Simulation summary

* BaSi4O9 in P-6c2: DFT (r2SCAN) distance to the next valence band 0.11 eV
* paracelsian-type SrGa2Si2O8: DFT (r2SCAN) distance to the next valence band 0.00 eV
* C6H3N5 in P21/c: r2SCAN+rVV10 distance to the next valence band 0.00 eV
* C9H10N4O2S in P-1: r2SCAN+rVV10 distance to the next valence band 0.04 eV
* Cs3TlO3 in C2/m: r2SCAN+rVV10 distance to the next valence band 0.00 eV
* K3Bi2V3O12 in C2/c: DFT (r2SCAN) distance to the next valence band 0.00 eV
* ordered AlAs0.5P0.5 in P-4m2, #115: DFT (r2SCAN) distance to the next valence band 0.00 eV
* C2H8FN4O4P in Cc, #9: r2SCAN+rVV10 distance to the next valence band 0.00 eV